First-principles data

Calculations on a (101)-oriented surface of Ti5Sb3 (space group I4/mcm, #140) (7.2 Å film) with r²SCAN yield a vacuum work function of 3.98 eV.